Calculations on the point defect As(Se) in a sheet of SeSnTe (doped with 25% arsenic) with PBE (remark: doubtful) yield a work function Φ of 5.01 eV.

With PBEsol, we obtain for the L12 FeNi3(111) surface (#221) (4.0 Å thin film) a work function Φ of 5.11 eV.

Calculations on the MoSn2(0001) surface (#180) (4.9 Å thin film) with SCAN yield a work function Φ of 4.37 eV.

With PBE, we obtain for the AgCuLa(11-20) surface (#187) (11.5 Å thin film) a work function Φ of 3.45 eV.

With PBE, we obtain for the hexagonal FeGe(10-10) surface (#191) (14.3 Å thin film) a work function Φ of 4.39 eV.

With PBE, we obtain for the AlGaMn2(110) surface (#47) (8.7 Å thin film) a work function Φ of 4.56 eV.

With PBE, we obtain for a (001) thin film of NiSi (thickness: approx. 8 Å) a work function Φ of 4.51 eV.

With LDA, we obtain for the point defect Br(Te) (4-fold site) in a sheet of LaTe3 (1 out of 24) a work function Φ of 5.71 eV.

Calculations on the neutral point defect V(Te) (next to 4 Bi, 1 In and 1 Sb) in a sheet of Bi2InSbTe6 (20-atom simulation cell) with SCAN (remark: doubtful) yield a work function Φ of 4.61 eV.

Calculations on a (001) film of W (about 14 Å thick) with PBEsol yield a work function Φ of 4.23 eV.

With PBE, we obtain for the CHf2N(11-20) surface (#166) (8.0 Å thin film) a work function Φ of 2.90 eV.

Calculations on the C2NZr3(10-10) surface (#162) (4.9 Å thin film) with PBEsol yield a work function Φ of 3.25 eV.

With LDA, we obtain for the N2TiZr(11-20) surface (#187) (6.1 Å thin film) a work function Φ of 3.69 eV.

With LDA, we obtain for the CoPd(11-20) surface (#166) (9.2 Å thin film) a work function Φ of 4.63 eV.

With PBEsol, we obtain for the NiSiV(110) surface (#216) (9.6 Å thin film) a work function Φ of 4.77 eV.

Calculations on a sheet of 1T-TiSe2 (P-3m1) (1 layer) with LDA yield a work function Φ of 5.58 eV.